wurtzite Al<sub>0.67</sub>Sc<sub>0.33</sub>N(0001) film sandwiched between two Pt(111) electrodes under short-circuit boundary conditions, 8 cation planes thick, ordered alloy with zigzag chains of the rarer cation, fcc Pt strained to fit the film, abrupt single-domain model, with Nb in place of the metal of the electrode's first plane at its top interface, polarized toward the top interface, at the interface that the polarization points toward
functional: r2SCAN+rVV10
remark: not checked against measurements; an electrode reconstructed
number of contacts per unit area between film Sc and electrode Nb atoms: 25.3 per nm²
min. contact length (film Sc to electrode Nb): 2.91 angstrom
mean interfacial bond length between film Sc and electrode Nb: 3.74 angstrom
number of contacts per unit area between film Al and electrode Nb atoms: 21.7 per nm²
min. contact length (film Al to electrode Nb): 3.07 angstrom
mean interfacial bond length between film Al and electrode Nb: 3.10 angstrom